compound, space group, case, theory, remark, result
TiAu2Zn2, "Cmcm, No. 63", -, HSEsol, -, computed band gap E_g 0.00 eV
LaScIn, "P4/nmm, No. 129", "Sn on the In site (SnIn), 1/8 substitution", PET-OMat-S (machine-learned potential), -, substitution energy -0.88 eV
LaPd2SbP, "P4/nmm, No. 129", -, r²SCAN+SOC, -, computed band gap E_g 0.00 eV
Fr4AuCl3, "Cmmm, No. 65", "neutral Au self-interstitial (Au_i), 32-site supercell", r²SCAN, -, computed largest energy gap near the Fermi level 1.511 eV; computed gap between the highest occupied and lowest unoccupied levels 0.735 eV
V2W, "P63/mmc, No. 194", "(10-10) facet, 4.2-Å-thick slab", DFT-LDA, doubtful: it includes the strain energy of another functional's geometry, specific surface energy 3.45 J m⁻²
Mg2TaN3, -, "(100) film, about 10 Å thick ({11-20} on the underlying hexagonal axes), with Zn for the outermost Mg", GGA-PBEsol, -, ionization energy 5.94 eV
PdAu7, Fm-3m, "Ag substituting for Au (next to 12 Au), 3.57% Ag", WC, "doubtful: the k-mesh, or the interpolation on it, may be too coarse", density of states within about 0.4 eV of the Fermi energy 0.284 states/eV per atom
ordered Sc0.4In0.2Ga0.4N, "C2/m, No. 12", "(001) facet, 9.9-Å-thick slab", r²SCAN, -, electron affinity 4.58 eV